Computed values

additional Co atom in organosilicate glass (SiCOH) with a 25% fraction of CH2 bridging groups, charge +1, mean over cells by r2SCAN+rVV10 on r2SCAN geometries (remark: not checked against measurements; the glass is a bond-switching model) -> barrier to migrate 10 Å from its lowest site 0.85 eV
bare Au(111), ordered monolayer of the alcohol C4H10O (R-OH → RO* + ½ H2, R = butyl), 3.92 molecules per nm², 2 per cell by r2SCAN+rVV10 on rev-vdW-DF2 geometries (remark: not checked against measurements; without the herringbone reconstruction) -> reaction energy per molecule (from the uncoated surface and the gas, negative if favourable) 0.53 eV, work function of the uncoated surface 5.30 eV
the reaction C2H4* → CH2CH* + H* on Si-terminated HfSi(210) (axes b < c < a) by optB88-vdW//rev-vdW-DF2 (remark: not checked against measurements) -> reaction energy (each species adsorbed separately) -0.04 eV
polar Pca2₁ phase of HfO2 with 6.25 cat.% Mg and 6.25 cat.% Mo, stress-free, one quasi-random Hf28Mg2Mo2O64 cell, uniform polarization reversal with the polar and spacer layers swapping roles by r2SCAN+rVV10 (remark: not checked against measurements) -> energy of the reversed state relative to the start, with the dopants left in place 4.2 meV per formula unit, spontaneous polarization (half the charge switched along c) 53.7 μC/cm²
bare Rh(111) surface, ordered monolayer of the phosphonic acid C4H11O3P (R-PO(OH)2 → RPO3* + H2, R = butyl), 4.6 molecules per nm², 2 per cell by BEEF-vdW on rev-vdW-DF2 geometries (remark: not checked against measurements) -> reaction energy per molecule (from the uncoated surface and the gas, negative if favourable) -0.41 eV, work function of the uncoated surface 5.36 eV
a-InGaZnO (In:Ga:Zn = 10:1:1), hydroxyl's O at an O vacancy holding two H (charge +2) by LAK on r2SCAN geometries (remark: such values missed their lab check; a learned potential made the glass; some sites include a lasting rearrangement of the glass) -> size of the quadrupole coupling C_Q of ¹⁷O (mean over 7 sites) 5.96 MHz, size of the quadrupole coupling C_Q of ¹⁷O (lowest of 7 sites) 2.51 MHz, size of the quadrupole coupling C_Q of ¹⁷O (highest of 7 sites) 7.06 MHz, scatter (1σ) of the size of the quadrupole coupling C_Q of ¹⁷O (over 7 sites) 1.64 MHz
A-La2O3, Y incorporated on the La sublattice complexed with Al incorporated on the La sublattice, charge +1, spin 1/2, about C1 symmetry, nucleus: O with 1 Y at 2.30 Å, 3 La at 2.41 to 2.50 Å and 1 O at 2.47 Å, 2.47 Å from the atom with the most spin by PBEsol on HSE06 geometries (remark: a lower, rearranged state exists) -> isotropic ¹⁷O hyperfine coupling a -25.7 MHz, axial ¹⁷O hyperfine coupling b (A∥ = a + 2b) -40.3 MHz, quadrupole coupling eQVzz/h of ¹⁷O -4.46 MHz, net spin on the atom (in its Voronoi cell) 0.267 electrons
Sb_4 adsorbed on pristine CoSi2(111) with an outermost Si-Co-Si trilayer, lowest heaped or upright form by r2SCAN+rVV10 -> shortest Sb-Sb distance within the cluster 2.87 Å, shortest distance to a surface Si atom 2.59 Å, net Bader charge on the cluster 0.21 e, net Hirshfeld spin moment on the cluster 0.0 μB, adhesion energy against the free cluster frozen in this shape (positive if bound) 8.59 eV
GaN, F interstitial defect complexed with Ge incorporated on the Ga sublattice, charge 0, Cs symmetry, local vibrational mode: the 6th highest of 8 found about its light atoms, mainly a stretch of Ge-F, in a phonon gap by r²SCAN (remark: further local modes may be missing) -> share of the mode's kinetic energy (on the defect's F) 0.71, share of the mode's kinetic energy (on an N 2.28 Å from the defect's F) 0.04, share of the mode's kinetic energy (on a Ge 1.95 Å from the defect's F) 0.04, share of the mode's kinetic energy (on an N 2.43 Å from the defect's F) 0.03, share of the mode's kinetic energy (on an N 2.30 Å from the defect's F) 0.02, share of the mode's kinetic energy (on an N 2.31 Å from the defect's F) 0.02
rearrangement of Hf(NH)F4* into Hf(HF)NF3* on the Hf/N termination of HfN(100) by harmonic transition-state theory on rev-vdW-DF2 (remark: this method missed its lab check on barriers; no saddle, and the path may rise further) -> log10 of the forward rate constant in s⁻¹ (200 °C) -22.5, log10 of the forward rate constant in s⁻¹ (300 °C) -16.1, log10 of the forward rate constant in s⁻¹ (400 °C) -11.5, log10 of the backward rate constant in s⁻¹ (300 °C) 7.6
gaseous NbF4, name: niobium tetrafluoride by binary-encounter-Bethe (BEB) theory on G0W0 levels//ωB97X-D3(BJ) (remark: not checked against measurements) -> total electron-impact ionization cross section at 70 eV 8.22 Å², total electron-impact ionization cross section at 100 eV 8.80 Å², total electron-impact ionization cross section at 200 eV 8.07 Å², total electron-impact ionization cross section at 500 eV 5.34 Å², total electron-impact ionization cross section at 1000 eV 3.40 Å²
amorphous In-Zn-O with In:Zn = 1:3, H atom (neighbours Zn at 1.64 Å (which has 3 O), Zn at 1.68 Å (3 O); nearest O at 2.48 and 2.58 Å) at interstitial H (charge -1; as H on metal; nearest metals Zn at 1.6 Å, Zn at 1.7 Å, Zn at 2.7 Å, In at 2.9 Å and Zn at 3.2 Å) by r²SCAN (remark: such values missed their lab check, which had only other elements; a learned potential made the glass; usually not the lowest form at this charge; includes a lasting rearrangement of the glass) -> quadrupole coupling C_Q of ²H 0.053 MHz, field-gradient asymmetry η 0.68